GGA-PBEsol run on AgAuCaSr (#216) finished: formation energy per atom = -0.47 eV/atom